Relaxed structures from a DFT study of these cases:
- an O vacancy with added H near the interface of Si4O5N2 on Si(001)
- an O vacancy near the interface of Si4O5N2 on Si(001)

They can include metastable forms and reference structures, such as a clean host or a free molecule. Learned potentials proposed many of the starting structures, and made any amorphous part.

A periodic cell (H7N22O53Si154, net moment 1 μB), relaxed in HSE06:
236
Lattice="11.5491 0 0 0 11.5491 0 -0.5436 -0.5228 28.8671" pbc="T T T"
O 10.905 7.304 0.162
O 0.384 11.347 0.34
O 3.294 11.31 0.346
Si 9.293 3.833 0.579
O 5.147 6.027 0.611
Si 4.935 11.247 0.633
Si 10.293 11.391 0.554
Si 2.225 3.577 0.713
Si 4.57 7.537 0.671
Si 5.191 3.291 0.832
Si 9.465 7.444 1.003
Si 2.274 7.578 1.047
Si 1.84 11.347 1.143
Si 9.565 1.78 1.827
O 5.567 8.075 1.839
Si 9.552 9.559 1.997
Si 5.483 1.456 2.133
Si 5.469 5.239 2.05
Si 1.81 5.527 2.072
Si 9.377 5.51 2.231
Si 1.852 1.821 2.256
Si 5.534 9.66 2.295
Si 1.813 9.416 2.398
Si 7.583 1.707 3.264
Si 11.357 1.846 3.419
Si 11.399 5.544 3.439
Si 7.391 5.595 3.426
Si 7.612 9.639 3.406
Si 3.663 5.558 3.535
Si 11.338 9.434 3.537
Si 3.709 1.707 3.646
Si 3.691 9.553 3.747
Si 7.495 3.632 4.732
Si 7.496 7.596 4.713
Si 7.582 -0.076 4.824
Si 11.353 7.477 4.824
Si 11.362 11.434 4.787
Si 3.704 3.67 4.922
Si 11.371 3.685 4.862
Si 3.703 7.506 4.889
Si 3.647 11.431 5.062
Si 9.403 7.513 6.141
Si 1.741 3.659 6.226
Si 5.649 3.65 6.215
Si 9.409 3.679 6.162
Si 1.734 7.512 6.188
Si 5.644 7.54 6.193
Si 5.662 11.407 6.226
Si 9.477 11.426 6.195
Si 1.666 11.415 6.25
Si 5.648 5.602 7.544
Si 9.412 5.606 7.536
Si 1.706 9.454 7.528
Si 9.442 9.46 7.508
Si 5.627 1.748 7.592
Si 1.718 1.761 7.602
Si 9.451 1.774 7.57
Si 1.736 5.599 7.561
Si 5.62 9.464 7.554
Si 3.673 1.731 8.904
Si 7.535 1.738 8.941
Si 3.687 5.594 8.884
Si 7.528 5.605 8.942
Si 11.351 5.605 8.912
Si 3.645 9.471 8.858
Si 7.539 9.468 8.908
Si 11.357 9.462 8.896
Si 11.363 1.757 8.951
Si 3.674 3.652 10.241
Si 3.645 7.549 10.208
Si -0.175 -0.184 10.3
Si 7.521 -0.181 10.313
Si -0.176 3.674 10.282
Si 7.518 3.66 10.27
Si -0.175 7.557 10.255
Si 7.526 7.556 10.268
Si 3.651 11.362 10.262
Si 5.551 -0.185 11.638
Si 1.767 3.637 11.623
Si 9.438 3.622 11.603
Si 5.583 3.655 11.607
Si 1.754 7.524 11.625
Si 5.552 7.605 11.56
Si 9.463 7.573 11.607
Si 1.764 -0.193 11.672
Si 9.456 -0.182 11.666
Si 9.493 5.587 12.831
Si 5.535 5.659 12.826
Si 1.765 5.564 12.95
Si 1.738 1.735 13.045
Si 5.542 1.735 12.993
Si 9.443 1.736 13.033
Si 1.81 9.425 13.039
Si 5.548 9.462 13.033
Si 9.443 9.459 13.042
Si 7.518 5.716 14.015
Si -0.199 5.424 14.242
Si 7.468 1.693 14.334
Si 3.704 5.653 14.297
Si -0.138 9.383 14.345
Si -0.192 1.694 14.426
Si 3.66 1.798 14.428
Si 7.476 9.515 14.381
Si 3.694 9.445 14.52
Si 7.368 3.814 15.288
Si -0.108 7.354 15.515
Si 7.521 7.494 15.541
Si -0.213 -0.282 15.75
Si 3.638 3.795 15.738
Si 3.668 -0.102 15.825
Si -0.23 3.605 15.826
Si 7.461 -0.164 15.86
Si 3.747 7.451 15.857
Si 9.119 3.868 16.749
Si 9.487 7.091 16.738
Si 5.663 4.412 16.792
Si 5.796 6.768 16.934
Si 1.702 6.887 16.929
Si 1.67 0.202 17.04
H 1.63 1.701 16.974
Si 9.447 -0.209 17.12
Si 1.738 4.377 17.056
Si 5.54 -0.051 17.289
N 9.316 5.448 17.409
O 8.401 2.749 17.786
O 1.414 7.861 18.23
O 5.35 10.108 18.191
O 6.109 3.914 18.327
N 5.717 1.324 18.413
N 9.743 7.689 18.366
O 9.456 10.342 18.425
O 2.033 3.72 18.541
O 6.317 6.981 18.48
Si 6.985 2.569 18.588
H 10.32 1.677 18.914
Si 9.714 6.067 18.935
Si 1.87 0.008 19.388
Si 9.372 9.015 19.362
O 11.148 5.519 19.46
N 3.592 -0.055 19.591
O 3.432 8.704 19.584
Si 4.44 9.975 19.55
Si 1.825 8.415 19.688
Si 4.603 1.349 19.781
Si 7.157 7.104 19.865
N 1.146 1.549 20.044
Si 2.012 3.102 20.042
N 7.801 8.714 19.988
O 7.502 2.293 20.089
N 8.508 5.977 20.12
N 1.219 10.037 20.053
Si 10.973 1.512 20.221
N 3.575 2.58 20.568
O 1.358 7.161 20.69
O 10.37 9.11 20.688
O 10.645 0.067 20.845
Si 0.461 5.755 20.819
O 5.431 9.765 20.804
O 7.616 -0.289 20.862
O 1.381 4.369 20.949
H 6.156 6.886 20.912
Si 7.031 9.771 21.076
Si -0.097 10.254 21.141
Si 7.11 1.205 21.242
O 10.338 2.598 21.241
N 5.43 1.189 21.328
Si 9.017 5.692 21.731
N 10.756 5.899 22.032
H 2.975 0.548 22.062
Si 3.947 1.643 22.064
O 8.583 4.221 22.247
Si 9.238 2.761 22.426
O 8.008 1.701 22.486
O 8.099 6.745 22.549
O 7.301 9.284 22.606
O 0.512 10.409 22.648
Si 7.211 7.837 23.322
O 5.627 7.444 23.371
O 3.992 2.062 23.641
H 1.222 4.729 23.749
Si 10.954 6.19 23.725
O 10.005 2.585 23.816
O 10.802 7.772 24.082
Si 0.97 10.931 24.14
O 2.463 0.012 24.345
H 7.063 4.416 24.333
N 0.843 5.471 24.319
O 3.218 8.103 24.335
O 9.631 5.577 24.452
O -0.025 0.578 24.57
Si 4.695 7.522 24.692
Si 3.572 1.069 24.904
N 7.809 7.769 24.926
Si 10.46 1.682 25.058
N 0.868 9.523 25.111
N 7.105 4.972 25.174
Si 8.372 6.115 25.318
O 4.874 0.258 25.426
O 4.601 6.038 25.375
Si 10.902 8.778 25.355
Si 2.181 8.524 25.531
O 9.771 9.921 25.474
O 9.22 0.922 25.759
N 5.354 8.626 25.834
Si 1.336 5.565 25.971
Si 7.032 8.84 26.048
N 7.25 10.561 26.044
O 3.037 1.992 26.119
O -0.46 2.733 26.089
Si 5.732 5.161 26.174
O 1.789 7.098 26.199
Si 8.88 10.995 26.314
O 2.467 4.495 26.415
Si 5.897 -0.08 26.658
O 10.893 7.929 26.725
O 2.939 9.389 26.652
N 5.094 3.694 26.806
N 8.867 6.187 26.938
Si 3.4 3.312 27.023
N -0.003 5.27 27.019
Si 4.426 9.104 27.183
O 6.442 1.303 27.298
Si -0.384 3.639 27.41
O 6.295 6.04 27.427
Si 10.455 6.53 27.427
O 7.43 8.389 27.561
Si 6.065 2.758 27.933
Si 7.624 6.808 27.948
N 5.075 10.538 27.89
O 9.183 10.929 27.904
O 4.339 7.896 28.235
O 0.701 2.879 28.31
O 9.866 3.631 28.331
O 7.425 3.416 28.495
H 1.214 7.269 28.553
N 3.19 2.999 28.738

A periodic cell (H7N22O53Si154, charge -1), relaxed in HSE06:
236
Lattice="11.5491 0 0 0 11.5491 0 -0.5436 -0.5228 28.8671" pbc="T T T"
O 10.912 7.291 0.154
O 0.388 11.336 0.331
O 3.298 11.301 0.344
Si 10.297 11.386 0.539
Si 9.298 3.823 0.575
O 5.146 6.02 0.607
Si 4.939 11.239 0.63
Si 2.22 3.567 0.697
Si 4.572 7.529 0.67
Si 5.191 3.283 0.83
Si 9.472 7.435 0.996
Si 2.275 7.57 1.041
Si 1.843 11.338 1.138
Si 9.566 1.769 1.82
O 5.565 8.064 1.842
Si 5.471 5.229 2.046
Si 9.556 9.552 1.987
Si 5.484 1.447 2.129
Si 1.809 5.517 2.06
Si 1.851 1.813 2.246
Si 9.38 5.503 2.223
Si 5.535 9.651 2.294
Si 1.816 9.408 2.394
Si 7.585 1.696 3.258
Si 11.357 1.834 3.412
Si 11.4 5.534 3.431
Si 7.395 5.585 3.417
Si 7.616 9.629 3.401
Si 3.661 5.545 3.526
Si 11.34 9.426 3.531
Si 3.707 1.697 3.638
Si 3.692 9.543 3.745
Si 7.499 3.622 4.723
Si 7.499 7.584 4.707
Si 7.583 -0.086 4.821
Si 11.354 7.466 4.818
Si 11.364 11.424 4.785
Si 3.705 3.659 4.915
Si 11.372 3.675 4.852
Si 3.703 7.493 4.883
Si 3.647 11.422 5.057
Si 9.405 7.5 6.137
Si 1.74 3.647 6.216
Si 5.653 3.641 6.203
Si 9.411 3.668 6.154
Si 1.734 7.496 6.182
Si 5.645 7.525 6.186
Si 1.668 11.404 6.25
Si 5.661 11.399 6.224
Si 9.478 11.415 6.192
Si 5.652 5.587 7.539
Si 9.415 5.591 7.532
Si 1.707 9.438 7.521
Si 5.621 9.45 7.546
Si 9.444 9.447 7.503
Si 5.63 1.746 7.586
Si 1.718 1.754 7.598
Si 9.454 1.765 7.565
Si 1.736 5.581 7.558
Si 3.675 1.74 8.896
Si 7.538 1.73 8.937
Si 11.365 1.746 8.948
Si 3.69 5.571 8.878
Si 7.531 5.588 8.939
Si 11.351 5.586 8.911
Si 11.36 9.446 8.891
Si 3.646 9.451 8.85
Si 7.539 9.453 8.901
Si 3.646 7.521 10.198
Si 3.657 11.361 10.225
Si 3.675 3.647 10.263
Si 7.52 3.647 10.275
Si -0.176 3.657 10.288
Si -0.174 7.54 10.25
Si 7.53 7.54 10.262
Si -0.173 11.349 10.292
Si 7.524 11.355 10.302
Si 5.553 7.571 11.549
Si 1.784 -0.184 11.638
Si 5.544 -0.197 11.608
Si 1.758 3.639 11.646
Si 5.594 3.64 11.626
Si 9.439 3.601 11.611
Si 1.757 7.501 11.616
Si 9.464 7.556 11.605
Si 9.457 -0.204 11.66
Si 9.494 5.571 12.831
Si 5.561 5.645 12.853
Si 1.738 1.72 13.047
Si 5.549 1.699 12.992
Si 9.441 1.707 13.034
Si 1.732 5.569 12.989
Si 1.847 9.43 12.979
Si 5.535 9.445 12.985
Si 9.44 9.439 13.043
Si 7.549 5.668 14.054
Si 7.468 1.616 14.338
Si -0.245 5.437 14.297
Si 3.705 5.639 14.292
Si -0.077 9.402 14.275
Si 7.428 9.444 14.349
Si -0.194 1.694 14.43
Si 3.665 1.786 14.427
Si 3.702 9.419 14.495
Si 7.39 3.735 15.274
Si -0.104 7.412 15.504
Si 7.596 7.449 15.566
Si 3.649 3.789 15.741
Si -0.221 11.25 15.729
Si 3.667 -0.131 15.806
Si -0.271 3.595 15.842
Si 7.47 -0.261 15.863
Si 3.779 7.43 15.853
Si 9.56 8.049 16.701
Si 9.077 3.753 16.813
Si 5.702 4.38 16.773
Si 5.842 6.746 16.938
Si 1.709 6.898 16.908
Si 9.442 10.435 16.912
Si 1.663 0.175 17.02
H 1.637 1.673 16.953
Si 1.72 4.372 17.026
Si 5.527 -0.115 17.288
N 9.172 5.238 17.486
O 8.334 2.454 17.668
O 1.423 7.874 18.211
O 5.302 10.063 18.208
O 6.135 3.835 18.291
N 5.674 1.258 18.415
N 9.723 7.754 18.408
Si 6.97 2.462 18.548
O 2.019 3.71 18.51
O 6.281 7.007 18.5
O 9.479 10.413 18.586
Si 9.653 6.064 18.795
H 10.253 1.558 18.909
Si 1.829 -0.001 19.37
O 11.117 5.595 19.402
Si 9.36 9.033 19.482
N 3.547 -0.07 19.609
O 3.4 8.696 19.631
Si 4.402 9.965 19.574
Si 1.793 8.415 19.683
Si 4.562 1.331 19.775
Si 7.146 7.117 19.872
N 1.099 1.544 20.008
Si 1.966 3.098 20.009
N 7.765 8.737 20.04
N 1.167 10.035 20.042
O 7.476 2.267 20.068
N 8.513 6.046 20.1
Si 10.926 1.479 20.206
N 3.528 2.574 20.552
O 1.334 7.168 20.682
Si 0.416 5.769 20.759
O 10.343 9.114 20.817
O 5.39 9.785 20.837
O 7.586 -0.281 20.932
O 1.332 4.373 20.902
H 6.145 6.883 20.922
O 10.649 0.082 20.961
Si 6.987 9.784 21.118
Si 7.075 1.222 21.249
O 10.288 2.609 21.182
Si -0.098 10.256 21.186
N 5.392 1.202 21.325
Si 9.014 5.721 21.684
N 10.749 5.904 22.013
H 2.927 0.57 22.077
Si 3.908 1.657 22.054
O 8.585 4.252 22.229
Si 9.219 2.783 22.39
O 7.962 1.755 22.489
O 8.109 6.748 22.563
O 7.253 9.29 22.65
O 0.568 10.385 22.671
Si 7.205 7.825 23.325
O 5.623 7.41 23.382
O 3.975 2.068 23.639
H 1.315 4.827 23.69
Si 10.953 6.184 23.699
O 10.014 2.569 23.767
O 10.804 7.768 24.072
Si 0.988 10.922 24.158
H 7.058 4.418 24.322
N 0.841 5.467 24.31
O 3.216 8.09 24.348
O 2.48 -0.005 24.372
O 9.649 5.572 24.464
O -0.012 0.572 24.573
Si 4.694 7.509 24.698
Si 3.582 1.071 24.902
N 7.808 7.758 24.931
Si 10.456 1.678 25.02
N 0.87 9.514 25.133
N 7.109 4.964 25.17
Si 8.378 6.106 25.31
Si 10.903 8.766 25.346
O 4.891 0.269 25.423
O 4.598 6.028 25.39
Si 2.18 8.511 25.544
O 9.773 9.911 25.464
O 9.214 0.914 25.72
N 5.357 8.619 25.834
Si 1.335 5.554 25.959
Si 7.036 8.831 26.047
N 7.254 10.552 26.044
O 3.044 1.983 26.125
O -0.482 2.728 26.067
Si 5.739 5.151 26.173
O 1.793 7.084 26.213
Si 8.885 10.992 26.295
O 2.469 4.487 26.408
Si 5.905 -0.085 26.655
O 10.887 7.915 26.716
O 2.942 9.375 26.663
N 5.099 3.684 26.805
N 8.865 6.173 26.937
Si 3.403 3.308 27.019
N -0.005 5.256 27.006
Si 4.433 9.097 27.183
O 6.453 1.294 27.304
Si -0.387 3.625 27.39
O 6.298 6.027 27.431
Si 10.454 6.516 27.417
O 7.431 8.38 27.562
Si 6.068 2.75 27.932
Si 7.627 6.799 27.945
N 5.079 10.534 27.886
O 9.196 10.94 27.886
O 4.351 7.892 28.239
O 0.707 2.866 28.284
O 9.873 3.613 28.327
O 7.428 3.41 28.494
H 1.215 7.265 28.548
N 3.191 2.995 28.734
